Simulation summary

Formula, Symmetry, Theory, Shear modulus [GPa], Young's modulus [GPa]
BaZnO2, Cmcm, r2SCAN meta-GGA, 49, 126
LiInTeS, I212121, r²SCAN+rVV10, 15, 40
Rb2CeTe3O12, R-3m, r2SCAN meta-GGA, 62, 152
double perovskite Ca3TeO6, -, r2SCAN meta-GGA, 69, 175
Co2Ta9S6, P-62m, r²SCAN+rVV10, 65, 170
MgCuIn, F-43m, r²SCAN+rVV10, 29, 75
ScAu2, I4/mmm, r²SCAN+rVV10, 54, 145
Ba3Si2As4, C2/c, r²SCAN+rVV10, 26, 64
KZnP, P63/mmc, r2SCAN meta-GGA, 30, 73
Cs2MnF8, Pnma, r²SCAN+rVV10, 8, 21
Al12Si, Im-3, r2SCAN meta-GGA, 29, 76
Li3SmCl6, R3, r²SCAN+rVV10, 13, 35
Cu16CoMo7O32, P1, r2SCAN meta-GGA, 18, 48
Nb3SeS3, P63/m, r²SCAN+D4, 51, 129
Sr2MoO4, Cmce, r²SCAN+U+rVV10, 55, 145
DyPt3Si2, Imma, r2SCAN meta-GGA, 41, 114
CaCuSb, P63/mmc, r2SCAN meta-GGA, 39, 96
La4Sn2O, I4/mmm, r²SCAN+rVV10, 31, 80
MgCoGe2, Cmcm, r2SCAN meta-GGA, 61, 153
La5C2I9, P-1, r2SCAN meta-GGA, 12, 32
La2OBr2, P-3m1, r²SCAN+rVV10, 18, 47
VMnFe4Si2, P4/mmm, r2SCAN meta-GGA, 120, 293
CuHg2GaS4, I-4, r2SCAN meta-GGA, 24, 65
HfSiS, P4/nmm, r²SCAN+rVV10, 102, 248
Cs2ZnF4, I4/mmm, r²SCAN+rVV10, 17, 45
CaLa8Hf15Ir16, P-4m2, r2SCAN meta-GGA, 27, 75
SrCu2Ge2, I4/mmm, r2SCAN meta-GGA, 48, 120
BaGd2Si3O10, P21/m, r2SCAN meta-GGA, 34, 91
PdAu7, Fm-3m, r²SCAN+rVV10, 28, 80
Hf2Ti2N3, C2/m, r2SCAN meta-GGA, 138, 345
K2Re3S6, C2/c, r²SCAN+rVV10, 25, 62
DyCuAl3, I4mm, r2SCAN meta-GGA, 53, 134